Calculated properties

With DFT (PBEsol), we obtain for Sc₃PdGa₂ in P4/mmm an elastic constant C33 of 118.7 GPa, an elastic constant C44 of 62.58 GPa, a Poisson's ratio (Hill average) of 0.321, a longitudinal speed of sound in a polycrystal of 5.032 km/s, a transverse speed of sound in a polycrystal of 2.586 km/s and an elastic Debye temperature of 329.5 K.
With hybrid DFT (HSE06), we obtain for Ga substituting for Si (next to 4 Si) in GeSi2 in P63/mmc (1 in 24) a computed widest gap near the Fermi level of 0.456 eV and a computed gap between filled and empty levels of 0.000 eV.
With DFT-LDA, we obtain for gallium substituting for tin in SnSSe in P6₃mc (1 in 8) (remark: doubtful: the moment doesn't fit the electron count, so bands are partly filled on this k-mesh) a net spin moment of the cell of 0.774 μB and a largest spin moment on one atom of 0.093 μB.
Calculations on a sheet of ZrSnS₄ in C2/c (1 layer) with DFT-LDA yield a mean electron mass of 0.55 m_e.
With TASK, we obtain for the KGeVCl₆ (112̄0) surface in P312 (13.0 Å film) a largest spin moment on one atom of 2.068 μB.
With MGGAC, we obtain for the LaScAl₂ (1 1 0) surface in P4/mmm (10.0 Å film) a density of states within about 0.2 eV of the Fermi level of 0.571 states/eV per atom.
Calculations on Cs₂CuMnI₃Cl₃ in Fmm2 with TM (remark: doubtful: it includes the strain energy of another functional's geometry) yield an energy of mixing from Cs2CuMnCl6 and Cs2CuMnI6 in the I4/mmm structure of 28.91 meV/atom.
With BEEF-vdW, we obtain for neutral nitrogen in an interstitial position in Ba₂Rh₅Ge₄ in Fmmm (33-atom cell, from the pure elements) (remark: doubtful: it includes the strain energy of another functional's geometry) a defect formation energy of 0.73 eV.
Calculations on Ca substituting for Zn (site 2 of 2) in Zn3Ta2O8 in C2/c (1 in 6) with DFT (PBEsol) yield a substitution energy of -3.45 eV.
With DFT (PBEsol), we obtain for the K₂SrCd₂O₄ (0 1 0) surface in C2/m (5.6 Å film) a surface energy of 0.63 J/m2.
With hybrid DFT (HSE06), we obtain for the (100) surface of HfTaC2 in P4/nmm (9.6 Å film) (remark: doubtful: it includes the strain energy of another functional's geometry) a surface energy of 3.67 J/m2.
With hybrid DFT (HSE06), we obtain for the (010) surface of Ca2PtAu in P21/m (8.8 Å film) a computed band gap of 0.00 eV.
Calculations on indium substituting for gallium in Ga₂Al₄P₃Sb₃ in P4̄m2 (12.5% In) with DFT (r2SCAN) yield a lattice constant a of 4.120 Å, a lattice constant c of 17.52 Å, a mean distance from the doped site to its 4 nearest neighbours of 2.649 Å and a change in volume per atom of 0.922 %.
Calculations on Mo₂CuAl₉ in P312 with r2SCAN+SOC yield a density of states within about 0.4 eV of the Fermi level of 0.456 states/eV per atom.
Calculations on In₅Ga₃Se₄S₄ in P1 with rVV10 yield a computed widest gap near the Fermi level of 0.304 eV and a computed gap between filled and empty levels of 0.304 eV.
Calculations on RhCuSe₄ in P2/m with r2SCAN+SOC (remark: doubtful: it includes the strain energy of another functional's geometry) yield an energy of formation of -0.34 eV/atom.
Calculations on the CaFeSn₃ (1 0 0) surface in I4mm (7.1 Å film) with PBEsol+DMFT yield a computed band gap of 0.00 eV.
With vdW-DF2, we obtain for the PtAu₂ (112̄0) surface in P3̄m1 (7.1 Å film) a work function of 5.05 eV.
With vdW-DF-cx, we obtain for LaAg₂Sn₂ in P4/nmm a density of states within about 0.4 eV of the Fermi level of 0.396 states/eV per atom.
With hybrid DFT (HSE06), we obtain for Mg₂MnPd₃ in P3̄m1 (remark: not the ground state) a computed band gap of 0.00 eV.
Calculations on HfNbTaTiC₄ in P1̄ with DFT (PBEsol) yield an energy of formation of -0.84 eV/atom.
Calculations on the neutral strontium vacancy (site 2 of 2) in Sr₃HfNb₂O₉ in P4/mmm (30-atom cell) with DFT (r2SCAN) yield a mean outward shift of the defect site's first shell of neighbours of 0.051 Å and a largest shift of a host atom of 0.096 Å.
With DFT (r2SCAN), we obtain for the neutral oxygen vacancy in Ca₃InO in Pm3̄m (35-atom cell) a mean outward shift of the defect site's first shell of neighbours of 0.131 Å and a largest shift of a host atom of 0.131 Å.
With DFT (PBEsol), we obtain for copper substituting for aluminum in delafossite AgAlO₂ in R3̄m (1 in 7) a net spin moment of the cell of 2 μB and a largest spin moment on one atom of 0.825 μB.